Au4Ga3Sn3 (space group P3m1) by r2SCAN → mean atoms-in-molecules (AIM) basin volume for Au 24.6 Å³, mean atoms-in-molecules (AIM) basin volume for Ga 17.0 Å³, mean atoms-in-molecules (AIM) basin volume for Sn 21.9 Å³
YPSe₃S (space group P1̄) by r2SCAN+rVV10 → mean atoms-in-molecules (AIM) basin volume for Y 15.4 Å³, mean atoms-in-molecules (AIM) basin volume for P 13.1 Å³, mean atoms-in-molecules (AIM) basin volume for Se 32.2 Å³, mean atoms-in-molecules (AIM) basin volume for S 31.6 Å³
Sc3NiRh (space group P21/m) by r2SCAN → mean atoms-in-molecules (AIM) basin volume for Sc 12.4 Å³, mean atoms-in-molecules (AIM) basin volume for Ni 21.0 Å³, mean atoms-in-molecules (AIM) basin volume for Rh 34.6 Å³
K2BaMo2O8 (space group R-3m) by r2SCAN → mean atoms-in-molecules (AIM) basin volume for K 19.0 Å³, mean atoms-in-molecules (AIM) basin volume for Ba 24.6 Å³, mean atoms-in-molecules (AIM) basin volume for Mo 10.9 Å³, mean atoms-in-molecules (AIM) basin volume for O 17.2 Å³
GaZn₂Cu (space group P4/mmm) by r2SCAN → mean atoms-in-molecules (AIM) basin volume for Cu 13.7 Å³, mean atoms-in-molecules (AIM) basin volume for Zn 13.7 Å³, mean atoms-in-molecules (AIM) basin volume for Ga 15.5 Å³
CrNi15Zn4 (space group P4/mmm) by r2SCAN → mean atoms-in-molecules (AIM) basin volume for Cr 9.6 Å³, mean atoms-in-molecules (AIM) basin volume for Ni 11.2 Å³, mean atoms-in-molecules (AIM) basin volume for Zn 10.4 Å³
MnPb₂TlCl₈ (space group P2/m) by r2SCAN+U+rVV10 → mean atoms-in-molecules (AIM) basin volume for Tl 24.2 Å³, mean atoms-in-molecules (AIM) basin volume for Pb 24.0 Å³, mean atoms-in-molecules (AIM) basin volume for Mn 11.5 Å³, mean atoms-in-molecules (AIM) basin volume for Cl 31.8 Å³
RuTiYSi₂ (space group I4̄m2) by r2SCAN → mean atoms-in-molecules (AIM) basin volume for Y 15.1 Å³, mean atoms-in-molecules (AIM) basin volume for Ti 10.3 Å³, mean atoms-in-molecules (AIM) basin volume for Ru 21.3 Å³, mean atoms-in-molecules (AIM) basin volume for Si 19.5 Å³
YHfNi2 (space group P4/mmm) by r2SCAN → mean atoms-in-molecules (AIM) basin volume for Y 16.1 Å³, mean atoms-in-molecules (AIM) basin volume for Hf 14.0 Å³, mean atoms-in-molecules (AIM) basin volume for Ni 20.0 Å³
Gd2ZrO5 (space group Cmcm) by r2SCAN → mean atoms-in-molecules (AIM) basin volume for Gd 15.8 Å³, mean atoms-in-molecules (AIM) basin volume for Zr 10.8 Å³, mean atoms-in-molecules (AIM) basin volume for O 17.3 Å³
ScLaSrO₄ (space group Cmc2₁) by r2SCAN → mean atoms-in-molecules (AIM) basin volume for Sr 16.8 Å³, mean atoms-in-molecules (AIM) basin volume for La 19.4 Å³, mean atoms-in-molecules (AIM) basin volume for Sc 8.0 Å³, mean atoms-in-molecules (AIM) basin volume for O 14.8 Å³
Ir₂ScY (space group P4/mmm) by r2SCAN → mean atoms-in-molecules (AIM) basin volume for Y 13.5 Å³, mean atoms-in-molecules (AIM) basin volume for Sc 9.6 Å³, mean atoms-in-molecules (AIM) basin volume for Ir 24.9 Å³
AgCuHgGeSe4 (space group I-4) by r2SCAN+rVV10 → mean atoms-in-molecules (AIM) basin volume for Ag 22.8 Å³, mean atoms-in-molecules (AIM) basin volume for Cu 15.1 Å³, mean atoms-in-molecules (AIM) basin volume for Hg 26.6 Å³, mean atoms-in-molecules (AIM) basin volume for Ge 16.5 Å³, mean atoms-in-molecules (AIM) basin volume for Se 28.6 Å³
VPbTlO₅ (space group C2/c) by r2SCAN → mean atoms-in-molecules (AIM) basin volume for Tl 16.0 Å³, mean atoms-in-molecules (AIM) basin volume for Pb 21.4 Å³, mean atoms-in-molecules (AIM) basin volume for V 7.6 Å³, mean atoms-in-molecules (AIM) basin volume for O 15.0 Å³
Al₃ZnY₄ (space group Imm2) by r2SCAN → mean atoms-in-molecules (AIM) basin volume for Y 18.9 Å³, mean atoms-in-molecules (AIM) basin volume for Zn 30.9 Å³, mean atoms-in-molecules (AIM) basin volume for Al 31.1 Å³
MoP (space group P6̄m2) by r2SCAN → mean atoms-in-molecules (AIM) basin volume for Mo 13.7 Å³, mean atoms-in-molecules (AIM) basin volume for P 15.2 Å³
MnCaSrS₃ (space group Pnma) by r2SCAN → mean atoms-in-molecules (AIM) basin volume for Sr 18.8 Å³, mean atoms-in-molecules (AIM) basin volume for Ca 14.0 Å³, mean atoms-in-molecules (AIM) basin volume for Mn 12.8 Å³, mean atoms-in-molecules (AIM) basin volume for S 30.6 Å³
CoNiZn2 (space group P4/mmm) by r2SCAN → mean atoms-in-molecules (AIM) basin volume for Co 12.3 Å³, mean atoms-in-molecules (AIM) basin volume for Ni 12.0 Å³, mean atoms-in-molecules (AIM) basin volume for Zn 11.6 Å³
Pa₂CmO₆ (space group P3̄m1) by r2SCAN → mean atoms-in-molecules (AIM) basin volume for Pa 15.7 Å³, average QTAIM atomic volume of Cm 16.5 Å³, mean atoms-in-molecules (AIM) basin volume for O 12.6 Å³
C₁₁H₁₂O₃ (space group C2) by r2SCAN+rVV10 → mean atoms-in-molecules (AIM) basin volume for C 9.0 Å³, mean atoms-in-molecules (AIM) basin volume for H 5.9 Å³, mean atoms-in-molecules (AIM) basin volume for O 16.2 Å³
In₆Y₅ (space group Immm) by r2SCAN → mean atoms-in-molecules (AIM) basin volume for Y 18.5 Å³, mean atoms-in-molecules (AIM) basin volume for In 35.0 Å³
Al₃Cu₂Ba (space group P6/mmm) by r2SCAN → mean atoms-in-molecules (AIM) basin volume for Ba 24.5 Å³, mean atoms-in-molecules (AIM) basin volume for Cu 20.1 Å³, mean atoms-in-molecules (AIM) basin volume for Al 16.8 Å³
AgPd₂Y₂ (space group P4/mbm) by r2SCAN → mean atoms-in-molecules (AIM) basin volume for Y 15.5 Å³, mean atoms-in-molecules (AIM) basin volume for Pd 25.2 Å³, mean atoms-in-molecules (AIM) basin volume for Ag 25.8 Å³
BiAu (space group Cmcm) by r2SCAN → mean atoms-in-molecules (AIM) basin volume for Au 23.5 Å³, mean atoms-in-molecules (AIM) basin volume for Bi 25.1 Å³